crystal; symmetry; method; result
Cs2Rb3KCl6; C2/m, No. 12; r2SCAN+rVV10; "closest K–Cl contact distance 3.23 Å; closest Rb–Cl contact distance 3.23 Å; closest Cs–Cl contact distance 3.38 Å"
CaSc2I6; P-1, No. 2; r2SCAN+rVV10; "closest Sc–I contact distance 2.89 Å; closest Ca–I contact distance 3.06 Å"
Ni3Pd3Se8; R-3m, No. 166; DFT (r2SCAN); "closest Ni–Se contact distance 2.29 Å; closest Pd–Se contact distance 2.52 Å"
LiBaSF; P4/nmm; DFT (r2SCAN); "closest Li–S contact distance 2.49 Å; closest Ba–F contact distance 2.62 Å"
BaInSi; Imma, No. 74; DFT (r2SCAN); "smallest silicon–silicon separation d_min 2.42 Å; closest In–Si contact distance 2.68 Å; closest Ba–Si contact distance 3.51 Å"
Zr4IrPd; Cmmm, No. 65; DFT (r2SCAN); "closest Zr–Ir contact distance 2.86 Å; closest Zr–Pd contact distance 2.87 Å"
La2YFeBi; P4/mmm; r2SCAN+rVV10; "closest La–Fe contact distance 2.50 Å; closest Y–Fe contact distance 2.77 Å; closest Y–Bi contact distance 3.54 Å"
KCuP3O9; P1, No. 1; r2SCAN+U; "closest P–O contact distance 1.48 Å; closest Cu–O contact distance 1.95 Å; closest K–O contact distance 2.71 Å"
PtGeTe; Pmn2_1, No. 31; DFT (r2SCAN); "closest Pt–Ge contact distance 2.50 Å; closest Pt–Te contact distance 2.68 Å"
FeRh3Pt12; P4/mmm, No. 123; DFT (r2SCAN); "closest Fe–Pt contact distance 2.73 Å; smallest platinum–platinum separation d_min 2.73 Å; closest Rh–Pt contact distance 2.74 Å"
Eu6IO12; R-3, No. 148; DFT (r2SCAN); "closest I–O contact distance 1.90 Å; closest Eu–O contact distance 2.24 Å"
Na5UTe5; C2/m; r2SCAN+rVV10; "closest U–Te contact distance 2.97 Å; closest Na–Te contact distance 3.01 Å"